First-principles data

DD-PBE0 predicts that a-InGaZnO₄:H_i (remark: a learned potential made the glass; not checked against measurements) has a σ[ε(+1/-1)] across samples (lowest-energy site for each q, only the hydride for q = -1) of 0.08 eV.
DD-PBE0 predicts that oxygen vacancy (V_O) in amorphous indium gallium zinc oxide with In:Ga:Zn = 1:1:4 (remark: a learned potential made the glass; not checked against measurements) has a standard deviation among samples of the (+2/0) adiabatic transition level, each charge's most stable site of 0.17 eV.
HSE06 (relaxed in HSE06) predicts that interstitial H in amorphous In-Ga oxide (In:Ga = 2:1) (remark: a learned potential made the glass; not checked against measurements; the RPA puts such levels lower in energy; some of its traps are shallow in r2SCAN, and may ionise in a larger cell) has a standard deviation among samples of the (+1/-1) adiabatic transition level, each charge's most stable site of 0.15 eV.
DD-PBE0 predicts that H interstitial in amorphous In-Ga-Zn-O (In:Ga:Zn = 1:1:2) (remark: a learned potential made the glass; not checked against measurements; some of its traps are shallow in r2SCAN, and may ionise in a larger cell) has a standard deviation among samples of the (+1/-1) adiabatic transition level, each charge's most stable site of 0.20 eV.
HSE06 (relaxed in HSE06) predicts that H interstitial in amorphous In-Ga-Zn-O (In:Ga:Zn = 2:1:1) (remark: a learned potential made the glass; not checked against measurements; the RPA puts such levels lower in energy) has a σ[ε(+1/-1)] across samples (lowest-energy site for each q, only the hydride for q = -1) of 0.10 eV.
DFT-r2SCAN predicts that H interstitial in amorphous In-Ga-Zn-O (In:Ga:Zn = 1:4:1) (remark: a learned potential made the glass; not checked against measurements; the RPA puts such levels lower in energy; some of its traps are shallow in r2SCAN, and may ionise in a larger cell) has a standard deviation among samples of the (+1/-1) adiabatic transition level, each charge's most stable site of 0.12 eV.
HISS predicts that amorphous Ga₂O₃ with an O vacancy (remark: a learned potential made the glass; not checked against measurements) has a standard deviation among samples of the (+2/0) adiabatic transition level, each charge's most stable site of 0.24 eV.
DD-PBE0 predicts that H interstitial in amorphous In-Ga-Zn-O (In:Ga:Zn = 4:1:1) (remark: a learned potential made the glass; not checked against measurements; some of its traps are shallow in r2SCAN, and may ionise in a larger cell) has a standard deviation among samples of the (+1/-1) adiabatic transition level, each charge's most stable site of 0.11 eV.
DD-PBE0 predicts that interstitial H in amorphous Ga-Zn oxide (Ga:Zn = 1:2) (remark: a learned potential made the glass; not checked against measurements) has a σ[ε(+1/-1)] across samples (lowest-energy site for each q, only the hydride for q = -1) of 0.22 eV and a standard deviation among samples of the (+1/-1) adiabatic transition level, each charge's most stable site of 0.22 eV.
DFT-HSE06 gives interstitial H in non-crystalline In-Zn oxide of metal ratio In:Zn = 5:1 (remark: a learned potential made the glass; not checked against measurements; the RPA puts such levels lower in energy; some of its traps are shallow in r2SCAN, and may ionise in a larger cell) a standard deviation among samples of the (+1/-1) adiabatic transition level, each charge's most stable site of 0.24 eV.
HISS gives interstitial H in amorphous In-Ga oxide (In:Ga = 3:1) (remark: a learned potential made the glass; not checked against measurements; some of its traps are shallow in r2SCAN, and may ionise in a larger cell) a standard deviation among samples of the (+1/-1) adiabatic transition level, each charge's most stable site of 0.13 eV.
HSE06 (relaxed in HSE06) gives H interstitial in amorphous In-Ga-Zn-O (In:Ga:Zn = 1:3:2) (remark: a learned potential made the glass; not checked against measurements; the RPA puts such levels lower in energy) a σ[ε(+1/-1)] across samples (lowest-energy site for each q, only the hydride for q = -1) of 0.14 eV.
HISS predicts that H interstitial in amorphous In-Ga-Zn-O (In:Ga:Zn = 2:1:2) (remark: a learned potential made the glass; not checked against measurements; some of its traps are shallow in r2SCAN, and may ionise in a larger cell) has a standard deviation among samples of the (+1/-1) adiabatic transition level, each charge's most stable site of 0.07 eV.
DD-PBE0 predicts that interstitial H in amorphous In-Zn oxide (In:Zn = 2:1) (remark: a learned potential made the glass; not checked against measurements) has a σ[ε(+1/-1)] across samples (lowest-energy site for each q, only the hydride for q = -1) of 0.08 eV.
DFT-r2SCAN predicts that H interstitial in amorphous In-Ga-Zn-O (In:Ga:Zn = 5:1:6) (remark: a learned potential made the glass; not checked against measurements; the RPA puts such levels lower in energy) has a σ[ε(+1/-1)] across samples (lowest-energy site for each q, only the hydride for q = -1) of 0.11 eV.
DFT-r2SCAN predicts that interstitial H in amorphous In-Ga-Zn oxide (In:Ga:Zn = 4:2:3) (remark: a learned potential made the glass; not checked against measurements; the RPA puts such levels lower in energy; some of its traps are shallow in r2SCAN, and may ionise in a larger cell) has a standard deviation among samples of the (+1/-1) adiabatic transition level, each charge's most stable site of 0.22 eV.